DFT results

At the hybrid DFT (HSE06) level, an O vacancy neighboring a N-for-O substitution in β-Ga2O3 in C2/m, #12 (lowest formation energy configuration for each q) (remark: the supercell may bias an open shell's anisotropy; not checked against measurements) shows a formation energy change ΔE_form at the VBM for defect charge +2 and a -1.5% hydrostatic change in cell volume of 114 meV, a formation energy change ΔE_form at the VBM for defect charge +2 and a +1.5% hydrostatic change in cell volume of -122 meV, a strain-induced shift in formation energy under -2% in-plane biaxial strain on (001), q = +2, EF = E_VBM of 144 meV, a strain-induced shift in formation energy under +2% in-plane biaxial strain on (001), q = +2, EF = E_VBM of -56 meV, a formation energy change ΔE_form at the VBM for defect charge +2 (uniaxial stress ∥ [100], -1% strain) of 6 meV and a formation energy change ΔE_form at the VBM for defect charge +2 (uniaxial stress ∥ [100], +1% strain) of -8 meV.

According to DFT (r2SCAN), interstitial Cl in amorphous In-Ga-Zn-O with an In:Ga:Zn atomic ratio of 1:1:4 (where at net charge -1 it sits as a chloride ion forming 2.49 Å, 2.59 Å and 2.60 Å Cl–Zn bonds, electron chemical potential at the CBM, referred to (1/2)Cl2) (remark: a learned potential made the glass; not checked against measurements; one site in one model) has an energy required to form the defect in charge state -1 of -0.98 eV.